crystal & symmetry & system & method & remark & result \\
\hline
TaCu2 & Fd-3m, #227 & - & PET-OMat-S (machine-learned potential) & - & energy of formation 0.12 eV per atom \\
Ge2SiC & Pmm2, #25 & at 6 GPa & DFT-PBEsol & - & density of states within about 0.2 eV of the Fermi level 0.141 states/eV per atom \\
Zr3Si3N8 & C2, #5 & - & DFT-PBE & doubtful: it includes the strain energy of another functional's geometry & energy of formation -1.17 eV per atom \\
In8TeSSe6 & Cm, #8 & -0.8% biaxial strain in the (100) plane & PBE+D3(BJ) & - & mean electron mass 0.08 electron masses \\